{"formula": "Ag2CoY8", "sg": "C2/m, No. 12", "case": "+0.75% axial strain in the [001] direction", "xc": "DFT-PBEsol", "density of states within about 0.4 eV of the Fermi level [states/eV per atom]": 0.981, "energy relative to the unstrained cell [meV/atom]": 0.259, "uniaxial stress, positive in tension [GPa]": 0.439}
{"formula": "Al4Ti8CN3", "sg": "P-3m1, No. 164", "case": "uniaxial strain ∥ [1-100]: -3%, transverse dimensions constant", "xc": "DFT (LDA)", "density of states within about 0.4 eV of the Fermi level [states/eV per atom]": 0.431}
{"formula": "Mo4ZrS10", "sg": "P-3m1", "xc": "rev-vdW-DF2", "density of states within about 0.4 eV of the Fermi level [states/eV per atom]": 0.476}
{"formula": "Bi2FeCoO8", "sg": "Cmmm, No. 65", "xc": "WC", "density of states within about 0.4 eV of the Fermi level [states/eV per atom]": 0.449, "spin polarisation near the Fermi level [%]": -51.60}
{"formula": "AuIn2", "sg": "Pnma", "case": "+1.6% biaxial strain in the (100) plane", "xc": "DFT-PBEsol", "density of states within about 0.4 eV of the Fermi level [states/eV per atom]": 0.392, "energy relative to the unstrained cell [meV/atom]": 2.638, "mean in-plane stress, positive in tension [GPa]": 1.273}
{"formula": "Hf4ZrMn5", "sg": "P4/mmm", "case": "spins alternating (100) planes", "xc": "v2-sregTM", "density of states within about 0.4 eV of the Fermi level [states/eV per atom]": 1.310, "largest spin moment on one atom [μB]": 0.615}
{"formula": "MoNbS4", "sg": "P-3m1, No. 164", "xc": "DFT (LDA)", "density of states within about 0.4 eV of the Fermi level [states/eV per atom]": 0.366}
{"formula": "Zr3PtSe6Te2", "sg": "P3m1, No. 156", "case": "external pressure of 4.5 GPa", "xc": "optB88-vdW", "density of states within about 0.4 eV of the Fermi level [states/eV per atom]": 0.275}
{"formula": "Co4Nb3TaP4", "sg": "Pm, No. 6", "case": "external pressure of 9 GPa", "xc": "M11-L", "density of states within about 0.4 eV of the Fermi level [states/eV per atom]": 0.637}
{"formula": "Sn2AlNi9", "sg": "I4/mmm, No. 139", "case": "I4/mmm configuration, 56% heteroatomic pairs", "xc": "DFT-PBEsol", "density of states within about 0.4 eV of the Fermi level [states/eV per atom]": 0.985, "spin polarisation near the Fermi level [%]": -6.50, "largest spin moment on one atom [μB]": 0.074, "energy relative to the P4/mmm order [meV/atom]": 3.674}
{"formula": "ZnPt2Fe", "sg": "Pmmm, No. 47", "case": "120° spiral spin structure", "xc": "DFT-r2SCAN", "density of states within about 0.4 eV of the Fermi level [states/eV per atom]": 0.566, "largest spin moment on one atom [μB]": 3.386, "energy relative to the parallel start [meV per Fe atom]": 157.0}
{"formula": "Cu4Pd", "sg": "P42/m, No. 84", "case": "-2.4% biaxial strain parallel to (001)", "xc": "DFT-r2SCAN", "density of states within about 0.4 eV of the Fermi level [states/eV per atom]": 0.316, "energy relative to the unstrained cell [meV/atom]": 6.966, "mean in-plane stress, positive in tension [GPa]": -3.723}
{"formula": "GaAl3Ag4Te8", "sg": "Cm, No. 8", "case": "uniaxial strain ∥ [001]: -4.5%, transverse dimensions constant", "xc": "DFT-r2SCAN", "density of states within about 0.4 eV of the Fermi level [states/eV per atom]": 0.069, "energy relative to the unstrained cell [meV/atom]": 14.53, "uniaxial stress, positive in tension [GPa]": -3.388}
{"formula": "KNa2Pb2Cl8", "sg": "P-1", "xc": "SOGGA", "remark": "doubtful: the average over energy may be far from the value at the Fermi level itself, and can even change the other way", "density of states within about 0.4 eV of the Fermi level [states/eV per atom]": 0.306}
{"formula": "Cu2Ni3Co3Nb4", "sg": "Pm, No. 6", "case": "-0.8% biaxial strain parallel to (001)", "xc": "DFT-HSE06", "remark": "doubtful: this method may have relaxed the cell to another structure than the given one", "density of states within about 0.4 eV of the Fermi level [states/eV per atom]": 0.785}
{"formula": "Ga2PtNiZr8", "sg": "P422, No. 89", "xc": "DFT-HSE06", "density of states within about 0.4 eV of the Fermi level [states/eV per atom]": 0.903}